Cs2SnI6 (space group Fm-3m) by PBE+D3(BJ) → calculated band gap 0.3 eV